WTaSSe3 (#156), ε = -3% along [11-20], all other strain components zero; vdW-DF-cx; density of states within about 0.2 eV of the Fermi level 0.440 states/eV per atom
RuGeS4 (#65), under an applied pressure of 2.5 GPa; GGA-PBE; density of states within about 0.2 eV of the Fermi level 0.514 states/eV per atom
NiAl (R-3m), +1.6% biaxial strain in the (0001) plane, other dimensions held; GGA-PBE; density of states within about 0.2 eV of the Fermi level 0.413 states/eV per atom; mean Fermi velocity 6.271 10⁵ m/s; energy relative to the unstrained cell 6.086 meV/atom; mean in-plane stress, positive in tension 4.658 GPa
Si2C (disilicon carbide) (#164); r2SCAN meta-GGA; density of states within about 0.2 eV of the Fermi level 0.143 states/eV per atom
Al4Ag2NbMo (#25), biaxially strained by -2.4% in the (100) plane; DFT-LDA; density of states within about 0.2 eV of the Fermi level 0.619 states/eV per atom
Sn2Cd3Pt3 (#25); GGA-PBE; density of states within about 0.2 eV of the Fermi level 0.365 states/eV per atom
ordered PtSn0.5Si0.5 (#31); GGA-PBE; density of states within about 0.2 eV of the Fermi level 0.281 states/eV per atom
FePd (Pm-3m); GGA-PBE (remark: not the ground state); density of states within about 0.2 eV of the Fermi level 1.435 states/eV per atom; mean Fermi velocity 2.785 10⁵ m/s; spin polarisation near the Fermi level -83.27 %; elastic constant C11 117.5 GPa; elastic constant C12 175.0 GPa; elastic constant C44 63.95 GPa
CeTl3F6 (#225), under an applied pressure of 1 GPa; GGA-PBEsol; density of states within about 0.2 eV of the Fermi level 0.473 states/eV per atom; spin polarisation near the Fermi level 61.17 %; largest spin moment on one atom 0.643 μB
Ti2ZrN3 (#71), ε_biax = +1% in the (001) plane, all other strains zero; DFT-LDA; density of states within about 0.2 eV of the Fermi level 0.433 states/eV per atom
InNaB2C2 (#164), under an applied pressure of 6 GPa; GGA-PBEsol; density of states within about 0.2 eV of the Fermi level 0.219 states/eV per atom
B2 NiMn (Pm-3m); PW91; density of states within about 0.2 eV of the Fermi level 0.765 states/eV per atom; mean Fermi velocity 3.476 10⁵ m/s; spin polarisation near the Fermi level -65.04 %; largest spin moment on one atom 3.439 μB
TiPtS2Se2 (P-3m1), on the lattice of SnPtS2Se2; rev-vdW-DF2 (remark: doubtful); density of states within about 0.2 eV of the Fermi level 0.192 states/eV per atom
ordered GaTe0.5S0.5 (#166); r2SCAN meta-GGA; density of states within about 0.2 eV of the Fermi level 0.424 states/eV per atom; mean Fermi velocity 8.394 10⁵ m/s
NiFeP2Cl2 (#6), under an applied pressure of 6 GPa; r2SCAN meta-GGA; density of states within about 0.2 eV of the Fermi level 0.488 states/eV per atom
NbZrHfN3 (#44), biaxially strained by +1.5% in the (100) plane; GGA-PBE; density of states within about 0.2 eV of the Fermi level 0.355 states/eV per atom; energy relative to the unstrained cell 8.060 meV/atom; mean in-plane stress, positive in tension 7.349 GPa
ordered V3Sn0.5Ge0.5 (#200), biaxially strained by -1.5% in the (001) plane; GGA-PBE; density of states within about 0.2 eV of the Fermi level 1.325 states/eV per atom; energy relative to the unstrained cell 4.587 meV/atom; mean in-plane stress, positive in tension -4.034 GPa
Ti2NiRu (#123), under an applied pressure of 6 GPa; GGA-PBE; density of states within about 0.2 eV of the Fermi level 1.000 states/eV per atom
ZrHf2Se4Te2 (#156), ε_biax = +2% in the (0001) plane, all other strains zero; optB88-vdW; density of states within about 0.2 eV of the Fermi level 0.196 states/eV per atom
W2VCN2 (#8), biaxially strained by +1.5% in the (010) plane; GGA-PBE; density of states within about 0.2 eV of the Fermi level 0.357 states/eV per atom; energy relative to the unstrained cell 11.71 meV/atom; mean in-plane stress, positive in tension 12.23 GPa
LuLi2 (#227); GGA-PBEsol; density of states within about 0.2 eV of the Fermi level 0.822 states/eV per atom
AgGaNiPd (#8); r2SCAN meta-GGA; density of states within about 0.2 eV of the Fermi level 0.471 states/eV per atom; mean Fermi velocity 5.533 10⁵ m/s
CuAu2Pd (#156), under an applied pressure of 8 GPa; DFT-LDA; density of states within about 0.2 eV of the Fermi level 0.401 states/eV per atom
PtAgSn2 (P-3m1), on the lattice of PtCuSn2; optB86b-vdW; density of states within about 0.2 eV of the Fermi level 0.388 states/eV per atom; mean Fermi velocity 8.633 10⁵ m/s